Calculated properties

formula & space group & theory & remark & result \\
\hline
orthorhombic Ca$_{2}$BiIrO$_{8}$ & #65 & DFT-r2SCAN & - & effective mass of electrons 2.90 m₀ \\
tetragonal Y$_{2}$MgZrN & #123 & DFT-r2SCAN & - & yttrium 4d occupation number per atom 2.1; centre of gravity of the occupied Y 4d states with respect to the Fermi energy -1.50 eV; zirconium 4d occupation number per atom 2.9; centre of gravity of the occupied Zr 4d states with respect to the Fermi energy -1.55 eV; nitrogen 2p occupation number per atom 4.1; centre of gravity of the occupied N 2p states with respect to the Fermi energy -3.99 eV \\
tetragonal NaYCr$_{2}$O$_{8}$ & #119 & DFT-HSE06 & - & calculated direct band gap 3.51 eV; calculated band gap with SOC 3.51 eV \\
orthorhombic Ti$_{4}$AsN$_{2}$ & #63 & DFT-r2SCAN & - & bulk resistivity times mean free path along the axis where the product is largest 37.4 ×10⁻¹⁶ Ω m² \\
monoclinic Rb$_{2}$NaIn$_{3}$Br$_{6}$ & #12 & r²SCAN+rVV10 & - & E$_{form}$ -1.3 eV atom⁻¹ \\
C17H12ClN3O5 & P-1 & r²SCAN+rVV10 & - & effective mass of holes at 23° to the bc-plane normal 3.3 m₀; hole effective mass m$_{h}$* at 4° to the [1−1−1] axis 27 m₀ \\
tetragonal Cs$_{4}$LiPu$_{3}$O$_{12}$ & #87 & r²SCAN+U & - & net spin moment 0.2 μB per atom \\
CsNiUS3 & Cmcm & DFT-HSE06 & - & calculated band gap 1.7 eV \\
NiFe2(PO4)3 & R-3c & r²SCAN+U & - & Ni magnetic moment 1.75 μB; Fe magnetic moment 3.92 μB \\
tetragonal Ti$_{5}$AlSn$_{2}$ & #140 & DFT-r2SCAN & - & density of states at the Fermi level 0.87 per eV per atom \\
orthorhombic Zn$_{2}$Ga$_{3}$Sn & #63 & DFT-r2SCAN & - & E$_{form}$ 0.1 eV atom⁻¹ \\
orthorhombic DyPtGe$_{2}$ & #71 & DFT-r2SCAN & metallic, and in good metals electrons carry most of the heat & Pugh's ratio B/G 2.13; speed of longitudinal sound waves 4.32 km s⁻¹; S-wave velocity V$_{S}$ 2.32 km s⁻¹; mean sound velocity v$_{m}$ 2.60 km s⁻¹; Debye temperature θ$_{D}$ 289 K; κ$_{min}$ 0.70 W/m-K \\